crystal  space group  theory  electron λ_mfp(300 K) [nm]
LiRh2Al  #225  phonons alone in PBEsol, at 300 K  10.3
BaTaO3  #221  phonons alone in PBEsol, at 300 K  17.9
ordered ZrSb0.5P0.5  #194  phonons alone in PBEsol, at 300 K  16.5
MgPd2Hg  P4/mmm  phonons alone in PBEsol, at 300 K  26.6
SrCu2Si2  #139  phonons alone in PBEsol, at 300 K  13.0
IrCuB  #43  phonons alone in PBEsol, at 300 K  9.2
LaSiH  #63  phonons alone in r²SCAN, at 300 K  12.8
K2PtC6Sb2  #164  phonons alone in PBEsol, at 300 K  11.8
Co2NiSi6  #164  phonons alone in PBEsol, at 300 K  15.9
BaMg2Ge2  #139  phonons alone in PBEsol, at 300 K  8.3
NaHf3P4  #166  phonons alone in PBEsol, at 300 K  4.7
Y2Ni2In  #65  phonons alone in PBEsol, at 300 K  8.2
C49 titanium digermanide  -  phonons alone in PBEsol, at 300 K  10.5
Li3PdTl2  P4/mmm  phonons alone in PBEsol, at 300 K  9.5
RbSc3Bi2Te2  #166  phonons alone in PBEsol, at 300 K  13.8
Y2RhH2  #139  phonons alone in PBEsol, at 300 K  14.8